First-principles data

With r²SCAN, we obtain for IrIn4S [Imma] a color coordinate L* of 73, a CIELAB a* of -5, a CIELAB b* (+ yellow, − blue) of 2 and a chroma in the CIE L*a*b* colour space of 6.
Calculations on Hf6Pd7Al16 [Fm-3m] with r²SCAN yield a color coordinate L* of 78, a CIELAB a* of -4, a CIELAB b* (+ yellow, − blue) of -2 and a chroma in the CIE L*a*b* colour space of 4.
Calculations on URh6In [P4/mmm] with r²SCAN yield a color coordinate L* of 83, a CIELAB a* of 1, a CIELAB b* (+ yellow, − blue) of -1 and a chroma in the CIE L*a*b* colour space of 1.
Calculations on Ir2CuGa2 [P4/mbm] with r²SCAN yield a color coordinate L* of 81, a CIELAB a* of -3, a CIELAB b* (+ yellow, − blue) of 11 and a chroma in the CIE L*a*b* colour space of 11.